Relaxed structures from a DFT study of B on Al's site at the As core of the perfect 60° dislocation in AlAs (F-43m)

They can include metastable forms and reference structures, such as a clean host or a free molecule. Learned potentials proposed many of the starting structures, and made any amorphous part.

The defect in the dipole's cell (Al287As288B, charge +2), relaxed in r2SCAN:
576
Lattice="18.933 -19.7561 -0.9002 22.6942 19.7561 0.4501 0 0 16.0645" pbc="T T T"
As 24.821 -0.436 -0.252
As 23.024 -3.71 -0.004
Al 18.348 -2.872 -0.016
Al 25.335 -2.869 -0.002
Al 23.195 -6.175 0.128
As 16.1 -3.742 0.081
Al 11.579 -3.118 0.105
As 20.659 -16.871 0.212
Al 23.017 -16.026 0.225
As 23.198 -13.564 0.236
Al 25.561 -12.791 0.242
As 25.622 -10.296 0.217
Al 20.939 -9.456 0.216
As 20.883 -6.991 0.151
As 27.973 -6.925 0.187
Al 16.272 -6.198 0.215
Al 30.312 -5.995 0.246
As 30.361 -3.428 0.157
Al 16.133 -16.058 0.27
As 16.288 -13.603 0.327
Al 18.589 -12.75 0.265
As 18.633 -10.289 0.263
Al 27.96 -9.446 0.259
Al 14.074 -9.518 0.386
As 14.023 -7.089 0.393
As 11.777 -10.302 0.513
Al 32.907 -2.762 0.452
Al 9.447 -6.33 0.586
As 40.52 -0.438 0.603
Al 35.983 0.434 0.647
As 7.139 -7.04 0.713
As 9.395 -3.903 0.678
As 33.588 -0.363 0.706
As 36.52 2.857 0.785
Al 5.157 -2.845 0.877
Al 34.483 7.038 0.902
Al 1.267 0.445 1.042
Al 8.167 0.434 1.025
Al 32.185 3.944 0.952
As 32.166 6.345 1.006
As 5.784 -0.425 1.063
As 8.855 2.806 1.133
As 29.924 3.111 1.071
Al 29.843 10.292 1.1
Al 27.581 7.084 1.176
As 27.543 9.51 1.198
Al 11.355 3.528 1.324
As 11.325 6.043 1.26
As 25.327 6.189 1.301
Al 13.667 6.953 1.322
As 13.674 9.465 1.254
As 20.68 9.45 1.334
Al 16.024 10.284 1.318
Al 22.987 10.291 1.301
As 16.093 12.769 1.317
As 23.044 12.751 1.33
Al 25.347 13.609 1.285
Al 25.46 3.743 1.365
As 18.409 6.158 1.38
Al 20.722 6.988 1.366
Al 18.455 13.572 1.354
As 18.67 16.037 1.411
As 25.535 16.068 1.365
Al 21.048 16.887 1.413
As 16.248 2.859 1.458
As 23.216 2.859 1.469
Al 18.569 3.696 1.473
As 14.342 -0.493 1.583
Al 16.631 0.412 1.642
As 21.358 -0.438 1.74
As 28.265 -0.368 1.741
Al 23.625 0.423 1.718
As 19.517 -3.71 2.015
As 26.623 -3.658 2.048
Al 14.887 -2.908 2.035
Al 21.803 -2.879 1.976
Al 30.257 0.917 2.013
As 24.406 -6.985 2.149
Al 28.97 -2.766 2.099
Al 19.546 -16.037 2.23
Al 22.05 -12.739 2.246
As 22.107 -10.272 2.226
Al 24.44 -9.465 2.219
As 17.422 -7.007 2.225
Al 19.707 -6.169 2.151
Al 26.732 -6.139 2.174
As 12.66 -3.764 2.241
As 17.221 -16.907 2.263
As 19.725 -13.576 2.264
Al 15.19 -12.752 2.349
As 29.124 -10.315 2.289
Al 17.491 -9.462 2.275
As 31.486 -6.884 2.283
As 15.208 -10.313 2.379
Al 12.831 -6.217 2.358
Al 33.87 -6.133 2.42
Al 10.618 -9.504 2.526
As 34.044 -3.653 2.466
Al 36.484 -2.865 2.524
As 10.577 -7.084 2.578
As 37.053 -0.442 2.64
Al 39.433 0.416 2.623
Al 6.047 -6.213 2.752
Al 8.439 -3.07 2.783
Al 32.665 0.694 2.754
Al 35.515 3.786 2.812
As 6.14 -3.775 2.855
As 33.224 3.066 2.933
As 35.587 6.215 2.892
As 9.075 -0.708 2.977
Al 31.028 7.115 3.032
As 2.345 -0.41 3.05
Al 4.726 0.442 3.097
As 5.248 2.875 3.116
Al 28.775 3.907 3.106
As 30.992 9.529 3.089
Al 7.669 3.642 3.159
As 7.787 6.125 3.168
As 28.738 6.318 3.167
Al 12.51 10.342 3.246
Al 26.41 10.316 3.223
As 12.671 2.77 3.346
As 14.888 6.15 3.348
Al 10.153 6.923 3.253
Al 24.173 7.011 3.315
As 17.196 9.455 3.334
As 24.125 9.462 3.3
Al 19.527 10.277 3.344
As 26.441 12.757 3.274
Al 21.926 13.583 3.349
As 26.607 2.906 3.375
Al 15.004 3.675 3.433
As 21.889 6.161 3.377
Al 17.223 6.982 3.378
As 19.597 12.743 3.359
As 22.143 16.042 3.414
Al 24.479 16.92 3.393
As 19.764 2.862 3.503
Al 22.049 3.705 3.465
Al 13.161 0.328 3.555
As 17.847 -0.429 3.699
Al 20.136 0.416 3.7
Al 27.047 0.493 3.703
As 24.821 -0.434 3.764
As 23.024 -3.71 4.011
Al 18.308 -2.865 3.984
Al 25.335 -2.868 4.014
Al 23.197 -6.177 4.143
As 16.052 -3.729 4.068
As 20.67 -16.874 4.226
Al 23.038 -16.038 4.228
As 25.623 -10.285 4.241
Al 20.941 -9.453 4.23
As 20.884 -6.99 4.165
As 27.975 -6.92 4.206
Al 16.25 -6.18 4.22
As 30.363 -3.425 4.174
Al 16.134 -16.061 4.282
As 16.292 -13.606 4.338
As 23.205 -13.57 4.251
Al 25.562 -12.776 4.274
Al 18.592 -12.75 4.277
As 18.636 -10.289 4.275
Al 27.963 -9.439 4.282
Al 30.313 -5.991 4.265
Al 14.054 -9.47 4.375
As 13.98 -7.028 4.354
Al 11.611 -3.01 4.358
As 11.12 -0.625 4.36
As 11.765 -10.275 4.517
Al 32.909 -2.761 4.467
Al 9.442 -6.35 4.63
As 40.513 -0.44 4.625
As 7.133 -7.052 4.74
As 33.596 -0.364 4.719
Al 35.99 0.432 4.659
As 9.435 -3.957 4.758
As 36.521 2.855 4.798
Al 5.178 -2.836 4.896
Al 34.48 7.06 4.912
Al 32.186 3.952 4.967
As 32.166 6.355 5.019
As 5.836 -0.438 5.088
Al 8.3 0.336 5.061
Al 1.257 0.444 5.067
As 29.924 3.117 5.085
Al 29.838 10.288 5.12
As 8.876 2.762 5.155
Al 27.578 7.081 5.193
As 27.539 9.506 5.215
Al 11.358 3.499 5.313
As 11.334 6.03 5.275
As 25.324 6.188 5.318
Al 13.667 6.952 5.336
As 13.675 9.465 5.272
Al 16.024 10.285 5.335
Al 22.99 10.292 5.317
As 16.093 12.769 5.334
As 23.05 12.752 5.346
Al 25.354 13.61 5.3
Al 25.456 3.742 5.38
As 18.412 6.161 5.398
Al 20.724 6.99 5.382
As 20.683 9.452 5.351
Al 18.454 13.572 5.371
As 18.668 16.037 5.429
As 25.553 16.066 5.381
Al 21.046 16.885 5.432
As 16.25 2.859 5.474
As 23.212 2.858 5.486
Al 18.565 3.698 5.491
As 14.402 -0.496 5.644
As 21.341 -0.437 5.746
Al 16.659 0.413 5.686
Al 23.613 0.421 5.728
As 28.267 -0.366 5.755
As 19.501 -3.708 6.011
Al 21.79 -2.878 5.982
Al 30.26 0.919 6.019
As 26.624 -3.656 6.064
Al 14.91 -2.905 6.076
Al 28.97 -2.764 6.115
Al 19.545 -16.036 6.237
As 22.107 -10.272 6.239
Al 24.44 -9.465 6.242
As 17.413 -7.005 6.224
As 24.406 -6.985 6.168
Al 19.698 -6.166 6.158
Al 26.732 -6.138 6.192
As 17.221 -16.908 6.275
As 19.725 -13.576 6.277
Al 15.187 -12.745 6.348
Al 22.05 -12.738 6.255
As 29.124 -10.326 6.307
Al 17.486 -9.46 6.281
As 31.484 -6.888 6.3
As 15.2 -10.303 6.36
Al 12.85 -6.271 6.398
Al 33.868 -6.135 6.437
As 12.726 -3.847 6.352
As 34.042 -3.654 6.483
Al 36.481 -2.866 6.541
Al 10.617 -9.515 6.553
As 10.582 -7.101 6.619
Al 39.428 0.416 6.642
As 37.049 -0.442 6.658
Al 6.044 -6.214 6.775
Al 8.439 -3.078 6.829
Al 32.666 0.694 6.763
Al 35.515 3.788 6.821
As 6.137 -3.777 6.885
As 33.225 3.066 6.945
As 35.585 6.218 6.895
Al 31.027 7.11 7.049
As 2.353 -0.412 7.069
Al 4.741 0.434 7.09
As 5.249 2.869 7.131
Al 28.774 3.905 7.122
As 30.99 9.522 7.107
As 9.015 -0.706 7.189
Al 7.676 3.614 7.164
As 7.791 6.105 7.187
As 28.736 6.315 7.183
Al 26.408 10.314 7.241
Al 10.157 6.907 7.264
Al 24.172 7.01 7.331
As 17.194 9.451 7.35
As 24.124 9.461 7.317
Al 12.508 10.338 7.262
As 26.439 12.755 7.294
As 12.659 2.745 7.358
As 26.606 2.905 7.39
Al 14.993 3.658 7.445
As 14.883 6.138 7.363
As 21.887 6.161 7.394
Al 17.218 6.976 7.394
Al 19.526 10.274 7.36
As 19.597 12.741 7.375
Al 21.927 13.582 7.364
As 22.147 16.041 7.429
Al 24.485 16.918 7.404
As 19.762 2.862 7.52
Al 22.047 3.705 7.482
Al 13.126 0.3 7.572
As 17.87 -0.435 7.732
Al 20.15 0.417 7.725
Al 27.045 0.493 7.716
As 24.818 -0.434 7.774
As 23.019 -3.708 8.018
Al 18.333 -2.871 8.006
Al 25.331 -2.868 8.026
As 16.087 -3.742 8.093
As 20.659 -16.872 8.238
Al 23.018 -16.027 8.224
Al 20.937 -9.454 8.241
As 20.879 -6.99 8.173
As 27.973 -6.928 8.223
Al 16.266 -6.194 8.238
Al 23.191 -6.173 8.155
As 30.36 -3.429 8.19
Al 16.133 -16.058 8.292
As 16.287 -13.603 8.342
As 23.198 -13.565 8.262
Al 25.565 -12.801 8.294
Al 18.588 -12.749 8.288
As 18.631 -10.289 8.283
As 25.623 -10.303 8.261
Al 27.96 -9.45 8.298
Al 30.311 -5.996 8.282
Al 14.071 -9.519 8.388
As 14.017 -7.093 8.367
Al 11.616 -3.046 8.393
As 11.774 -10.304 8.53
Al 32.906 -2.762 8.483
As 11.117 -0.667 8.476
As 40.514 -0.439 8.642
Al 9.442 -6.353 8.663
As 33.588 -0.363 8.734
Al 35.983 0.434 8.674
As 7.133 -7.057 8.76
As 9.43 -3.953 8.819
As 36.519 2.858 8.81
Al 5.166 -2.84 8.916
Al 34.482 7.037 8.925
Al 32.185 3.942 8.981
As 32.165 6.343 9.033
As 5.789 -0.431 9.133
Al 1.259 0.445 9.08
As 29.924 3.108 9.099
Al 29.838 10.282 9.137
Al 8.224 0.351 9.229
As 8.857 2.756 9.196
Al 27.578 7.079 9.209
As 27.538 9.504 9.233
Al 11.344 3.471 9.322
As 11.328 6.008 9.295
As 25.324 6.187 9.334
Al 13.66 6.939 9.349
As 13.671 9.455 9.288
Al 22.986 10.29 9.333
As 16.091 12.765 9.35
Al 25.349 13.608 9.317
Al 25.458 3.741 9.396
As 18.405 6.153 9.414
Al 20.719 6.985 9.399
As 20.678 9.448 9.367
Al 16.02 10.279 9.35
As 23.046 12.749 9.363
Al 18.452 13.57 9.386
As 18.666 16.035 9.444
As 25.543 16.065 9.402
Al 21.044 16.886 9.445
As 16.238 2.842 9.492
As 23.215 2.858 9.501
Al 18.557 3.689 9.507
As 14.391 -0.526 9.679
Al 16.658 0.396 9.706
Al 23.624 0.422 9.746
As 21.359 -0.439 9.764
As 28.263 -0.37 9.77
As 19.522 -3.714 10.032
Al 21.805 -2.879 10.001
Al 30.256 0.912 10.039
As 26.62 -3.658 10.077
Al 14.944 -2.928 10.098
Al 28.967 -2.767 10.129
Al 24.434 -9.462 10.25
As 17.426 -7.016 10.243
As 24.4 -6.983 10.179
Al 19.709 -6.172 10.176
Al 26.728 -6.14 10.205
As 17.216 -16.902 10.291
Al 19.541 -16.032 10.253
As 19.718 -13.573 10.292
Al 22.043 -12.739 10.269
As 22.102 -10.271 10.253
As 29.119 -10.343 10.324
Al 17.492 -9.47 10.298
As 31.481 -6.897 10.316
As 12.784 -3.943 10.318
Al 15.193 -12.765 10.367
As 15.212 -10.329 10.381
Al 12.877 -6.358 10.396
Al 33.865 -6.14 10.452
As 34.039 -3.657 10.498
Al 10.623 -9.556 10.563
As 10.596 -7.148 10.624
Al 36.479 -2.866 10.556
As 37.044 -0.441 10.672
Al 39.421 0.42 10.655
Al 6.042 -6.226 10.79
Al 32.664 0.692 10.783
Al 35.516 3.781 10.839
As 6.128 -3.781 10.904
Al 8.418 -3.065 10.88
As 35.587 6.209 10.915
As 33.224 3.062 10.963
As 2.336 -0.408 11.098
Al 4.702 0.474 11.104
As 5.206 2.894 11.136
Al 28.774 3.897 11.136
Al 31.026 7.096 11.063
As 30.989 9.505 11.121
Al 7.636 3.566 11.2
As 7.782 6.068 11.219
As 28.734 6.307 11.198
Al 10.141 6.884 11.28
Al 24.172 7.009 11.347
As 24.122 9.46 11.333
Al 12.502 10.325 11.278
Al 26.406 10.312 11.256
As 26.436 12.754 11.309
As 12.637 2.729 11.398
As 26.605 2.901 11.406
As 14.874 6.126 11.38
As 21.888 6.161 11.409
Al 17.213 6.969 11.411
As 17.188 9.444 11.366
Al 19.521 10.271 11.376
As 19.592 12.738 11.391
Al 21.921 13.58 11.38
As 22.136 16.041 11.445
Al 24.469 16.921 11.419
As 8.896 -0.635 11.481
As 19.766 2.86 11.534
Al 14.993 3.65 11.469
Al 22.05 3.706 11.497
As 17.892 -0.441 11.742
Al 13.264 0.349 11.654
Al 20.167 0.417 11.738
Al 27.047 0.49 11.734
As 24.82 -0.437 11.794
As 23.024 -3.71 12.04
Al 18.357 -2.875 12.024
Al 25.334 -2.87 12.045
As 16.116 -3.757 12.108
As 20.881 -6.992 12.195
As 27.972 -6.926 12.235
Al 23.194 -6.176 12.173
As 30.359 -3.429 12.205
As 20.651 -16.867 12.258
Al 16.133 -16.059 12.315
Al 23.011 -16.024 12.255
As 23.192 -13.561 12.281
Al 18.588 -12.751 12.309
Al 25.553 -12.78 12.295
As 18.631 -10.29 12.307
As 25.617 -10.289 12.268
Al 20.937 -9.456 12.261
Al 27.958 -9.447 12.308
Al 16.28 -6.212 12.256
Al 30.31 -5.996 12.295
As 11.233 -0.903 12.348
As 16.287 -13.604 12.37
Al 14.081 -9.549 12.407
As 14.038 -7.128 12.384
Al 11.665 -3.323 12.362
Al 32.906 -2.763 12.499
As 11.776 -10.311 12.554
Al 9.441 -6.44 12.661
As 40.498 -0.437 12.658
Al 35.984 0.433 12.692
As 7.121 -7.086 12.772
As 9.428 -4.048 12.798
As 33.59 -0.365 12.752
As 36.52 2.856 12.831
Al 5.184 -2.787 12.91
Al 34.483 7.03 12.946
Al 32.185 3.94 12.999
As 5.908 -0.321 13.098
Al 1.236 0.452 13.099
As 29.923 3.108 13.117
As 32.164 6.341 13.052
Al 29.831 10.257 13.15
B 8.04 0.307 13.153
As 8.688 2.46 13.194
Al 27.575 7.069 13.224
As 27.53 9.492 13.247
As 11.289 5.949 13.308
As 25.321 6.182 13.35
As 13.659 9.431 13.303
Al 22.989 10.295 13.348
Al 25.354 13.623 13.329
Al 11.259 3.386 13.35
Al 25.457 3.737 13.412
As 18.41 6.158 13.429
Al 13.638 6.906 13.366
Al 20.723 6.989 13.414
As 20.682 9.452 13.382
Al 16.011 10.267 13.366
As 16.085 12.756 13.365
As 23.051 12.757 13.376
Al 18.447 13.566 13.402
As 25.555 16.089 13.406
As 16.251 2.847 13.509
As 23.214 2.856 13.517
Al 18.57 3.696 13.522
As 18.661 16.033 13.46
Al 21.038 16.885 13.463
As 14.463 -0.514 13.708
Al 16.722 0.41 13.722
As 21.358 -0.44 13.786
As 28.265 -0.37 13.788
Al 23.625 0.42 13.764
Al 21.807 -2.88 14.023
As 19.523 -3.715 14.06
As 26.622 -3.658 14.096
Al 14.981 -2.939 14.102
Al 28.968 -2.767 14.146
Al 30.258 0.912 14.055
As 24.402 -6.983 14.197
Al 19.71 -6.173 14.198
Al 26.73 -6.14 14.221
As 17.216 -16.904 14.313
Al 19.541 -16.032 14.277
As 19.719 -13.572 14.313
Al 22.044 -12.738 14.292
As 22.103 -10.271 14.274
As 29.118 -10.335 14.332
Al 17.491 -9.469 14.322
Al 24.435 -9.462 14.268
As 17.426 -7.015 14.272
As 31.482 -6.894 14.33
As 12.854 -4.017 14.33
Al 15.191 -12.756 14.395
As 15.207 -10.317 14.422
Al 12.905 -6.421 14.424
Al 33.865 -6.139 14.468
As 34.039 -3.656 14.515
Al 10.622 -9.557 14.588
As 10.603 -7.147 14.646
Al 36.479 -2.866 14.574
As 37.043 -0.442 14.692
Al 39.42 0.419 14.677
Al 6.021 -6.241 14.792
Al 8.338 -3.095 14.767
Al 32.665 0.692 14.8
As 6.064 -3.801 14.891
As 11.105 -0.858 14.866
As 8.684 -0.622 14.901
Al 35.516 3.781 14.859
As 35.588 6.21 14.938
As 33.224 3.063 14.981
As 2.359 -0.408 15.08
Al 4.732 0.473 15.114
Al 31.025 7.097 15.082
As 30.989 9.507 15.139
As 5.209 2.897 15.173
Al 7.633 3.587 15.168
Al 28.774 3.899 15.155
As 7.779 6.084 15.195
As 28.734 6.308 15.216
Al 10.139 6.896 15.285
As 24.118 9.457 15.349
Al 12.503 10.329 15.29
Al 26.401 10.305 15.27
As 26.42 12.744 15.322
As 12.641 2.784 15.412
As 26.605 2.902 15.423
As 14.879 6.139 15.395
As 21.887 6.16 15.425
Al 17.219 6.976 15.425
Al 24.172 7.007 15.363
As 17.192 9.45 15.381
Al 19.525 10.274 15.391
As 19.595 12.741 15.406
Al 21.925 13.583 15.394
Al 24.481 16.921 15.429
Al 15.01 3.668 15.483
Al 22.052 3.705 15.513
As 22.144 16.043 15.458
Al 13.184 0.397 15.583
As 19.768 2.861 15.551
As 17.892 -0.437 15.773
Al 20.168 0.419 15.762
Al 27.048 0.491 15.751
